Rb2MgCdF6 (space group Fm-3m) by GGA-PBEsol -> lowest q = 0 optical phonon frequency ν$_{opt}$ (minus sign if imaginary) 69.59 1/cm, mean electronic dielectric constant ε$_{∞}$ 2.325, average lattice thermal conductivity at 300 K 1.872 W/mK, average κ$_{L}$ at 300 K (isotopically pure) 1.879 W/mK, zero-frequency electronic refractive index (directional average) 1.525, refractive index difference n$_{e}$ − n$_{o}$ 0.000
strontium dialuminate (SrAl$_{4}$O$_{7}$) (space group C2/c), +2% uniaxial deformation along [010] by rigid-ion Morse (force field) -> ΔE vs. the undeformed cell 2.182 meV atom⁻¹, uniaxial stress (+ tensile, − compressive) 2.834 GPa
PbGeSi (space group C2/m) by GGA-PBEsol -> V/N 26.8 Å3/atom
PbCdSe$_{2}$ (space group R-3m) by GGA-PBEsol (remark: without LO-TO splitting) -> highest phonon wavenumber at q = 0 (without LO–TO splitting) 152 1/cm